Calculated properties

Within optB88-vdW//rev-vdW-DF2, the H2O* → OH* + H* step on rhodium(111) carrying 2.5 preadsorbed N,N'-dimethylacetamidinate (Me-amd) ligands per nm² (1.57 nm² cell, Me-amd: N,N'-dimethylacetamidinate) (remark: the same calculation in rev-vdW-DF2 missed its lab check on clean surfaces' barriers; any barrier to entering the layer is left out) is found to have an apparent activation barrier, referenced to the gas-phase reactant of 0.29 eV.
the reaction NH3* → NH2* + H* on Ru(10-15) precovered with 1.8 (Cp) per nm² (1.69 nm² cell) was studied in optB88-vdW//rev-vdW-DF2 (remark: the same calculation in rev-vdW-DF2 missed its lab check on clean surfaces' barriers; any barrier to entering the layer is left out), where its apparent activation barrier, referenced to the gas-phase reactant equals -0.13 eV.
the reaction AlH3(N(CH3)3)* → AlH3* + N(CH3)3* on Al-terminated γ-TiAl(110) precovered with 7.3 Br per nm² (A = 1.37 nm²) was studied in rev-vdW-DF2 (remark: this method missed its lab check on clean surfaces' barriers; the layer has a lower arrangement that the search missed; the barrier may be too high, as the path starts above the reactants' lowest state; the saddle has no imaginary mode on a rigid slab; the surface itself rearranges; counts from the reactant's rearranged layer; the top may be too high, as its layer is in a higher form than the reactant's; may include a further rebuilding of the surface; any barrier to entering the layer is left out), where its apparent activation barrier, referenced to the gas-phase reactant equals -0.91 eV.
the reaction Si2H6* → SiH3SiH2* + H* on Ir(211) precovered with 1.6 acac per nm² (1.82 nm² cell, acac: acetylacetonate) was studied in RPBE//rev-vdW-DF2 (remark: the layer has a lower arrangement that the search missed; the search may have missed a lower arrangement of the layer; the saddle is mainly another motion than the bond's breaking; a reactant or product has no intact minimum), where its apparent activation barrier, referenced to the gas-phase reactant equals 0.48 eV.
the reaction Mo((CH3)3CN)2Cl2* → Mo(CH3C(CH2)(CH3)N)((CH3)3CN)Cl2* + H* on Mo(110) precovered with 5.7 CH3 per nm² (A = 1.75 nm²) was studied in r2SCAN+rVV10//rev-vdW-DF2 (remark: the same calculation in rev-vdW-DF2 missed its lab check on clean surfaces' barriers), where its apparent activation barrier, referenced to the gas-phase reactant equals -1.98 eV and its transition-state destabilization relative to the clean surface, both energies referenced to the gas (positive = less stable) equals 3.41 eV.
Within r2SCAN+rVV10//rev-vdW-DF2, the reaction Ni(tmeda)Cl2* → NiCl2* + tmeda* on Ni/Si-terminated NiSi(111) precovered with 2.6 N(CH3)2 per nm² (1.54 nm² cell, tmeda: tetramethylethylenediamine) (remark: the same calculation in rev-vdW-DF2 missed its lab check on clean surfaces' barriers; the path may rise further; any barrier to entering the layer is left out; only an estimate, as no saddle converged; may be bound too weakly, as this method favours another spin; the top lies below the separated reactants or products) is found to have an apparent activation barrier, referenced to the gas-phase reactant of -0.73 eV.
the MoI3–I bond-breaking step MoI4* → MoI3* + I* on Si-terminated Mo3Si(110) with 3.7 N(CH3)2 nm⁻² preadsorbed (A = 1.35 nm²) was studied in optB88-vdW//rev-vdW-DF2 (remark: the same calculation in rev-vdW-DF2 missed its lab check on clean surfaces' barriers; the barrier may be too high, as the path starts above the reactants' lowest state; the layer rearranges into a higher form than its reference, and a lower one may exist; the search may have missed a lower arrangement of the layer; any barrier to entering the layer is left out), where its apparent activation barrier, referenced to the gas-phase reactant equals -0.57 eV.
SiH2Cl2(ads) → SiH2Cl(ads) + Cl(ads) on Si-terminated NiSi2(111) at an Cl precoverage of 8.7 nm⁻² (A = 1.15 nm²) was studied in RPBE//rev-vdW-DF2 (remark: the barrier may be too high, as the path starts above the reactants' lowest state; the surface itself rearranges; the layer rearranges into a higher form than its reference, and a lower one may exist), where its apparent activation barrier, referenced to the gas-phase reactant equals 4.68 eV.
Within rev-vdW-DF2, the elementary reaction TiBr4* → TiBr3* + Br* on the Si-terminated (111) surface of C54-phase TiSi2 at a preadsorbed I coverage of 5.9 nm⁻² (A = 1.36 nm²) (remark: this method missed its lab check on clean surfaces' barriers; the layer has a lower arrangement that the search missed; the layer rearranges into a higher form than its reference, and a lower one may exist; any barrier to entering the layer is left out; only an estimate, as no saddle converged) is found to have an apparent activation barrier, referenced to the gas-phase reactant of -0.19 eV.
the cleavage of SiH3Cl* into SiH2Cl* and H* on the (100) face of Co/Si-terminated CoSi predosed with 3.2 Me-amd per square nanometre (1.56 nm² cell, Me-amd: N,N'-dimethylacetamidinate) was studied in RPBE//rev-vdW-DF2 (remark: the layer has a lower arrangement that the search missed; the surface itself rearranges; the layer rearranges into a higher form than its reference, and a lower one may exist), where its apparent activation barrier, referenced to the gas-phase reactant equals 1.06 eV.
the decomposition of surface-bound SiH4 to surface-bound SiH3 and H on Si-terminated PtSi(011) (b < a < c) bearing an F precoverage of 5.7 per nm² (A = 1.58 nm²) was studied in optB88-vdW//rev-vdW-DF2 (remark: the same calculation in rev-vdW-DF2 missed its lab check on clean surfaces' barriers; the layer has a lower arrangement that the search missed; the surface itself rearranges; counts from the reactant's rearranged layer; any barrier to entering the layer is left out), where its apparent activation barrier, referenced to the gas-phase reactant equals 0.28 eV.
the MoOBr2–O bond-breaking step MoO2Br2* → MoOBr2* + O* on Si-terminated t-MoSi2(112) with 4.0 N(CH3)2 nm⁻² preadsorbed (A = 1.24 nm²) was studied in rev-vdW-DF2 (remark: this method missed its lab check on clean surfaces' barriers; the surface itself rearranges; any barrier to entering the layer is left out), where its apparent activation barrier, referenced to the gas-phase reactant equals -2.25 eV.
the surface reaction Al(N(CH3)2)3(a) → Al(N(CH3)2)2(a) + N(CH3)2(a) on Al/Ni-terminated NiAl(110) with a preadsorbed PF3 density of 3.7 nm⁻² (A = 1.64 nm²) was studied in r2SCAN+rVV10//rev-vdW-DF2 (remark: the same calculation in rev-vdW-DF2 missed its lab check on clean surfaces' barriers), where its apparent activation barrier, referenced to the gas-phase reactant equals -0.78 eV and its transition-state destabilization relative to the clean surface, both energies referenced to the gas (positive = less stable) equals 1.23 eV.
Within rev-vdW-DF2, bond scission in Co(CO)3(NO)* to give Co(CO)2(NO)* and CO* on Si-terminated CoSi2(111) with a pre-existing H adlayer of 8.1 atoms per nm² (A = 1.12 nm²) (remark: this method missed its lab check on clean surfaces' barriers; counts from the reactant's rearranged layer; the top may be too high, as its layer is in a higher form than the reactant's; any barrier to entering the layer is left out) is found to have an apparent activation barrier, referenced to the gas-phase reactant of 0.20 eV.
the decomposition of AlH(CH3)2* to Al(CH3)2* + H* over aluminum-terminated Al3Ta(110) with preadsorbed bromine (7.2 atoms/nm²) (A = 1.4 nm²) was studied in optB88-vdW//rev-vdW-DF2 (remark: the same calculation in rev-vdW-DF2 missed its lab check on clean surfaces' barriers; the layer has a lower arrangement that the search missed; the barrier may be too high, as the path starts above the reactants' lowest state; the saddle has no imaginary mode on a rigid slab; the surface itself rearranges; counts from the reactant's rearranged layer; the top may be too high, as its layer is in a higher form than the reactant's; may include a further rebuilding of the surface; any barrier to entering the layer is left out), where its apparent activation barrier, referenced to the gas-phase reactant equals 0.07 eV.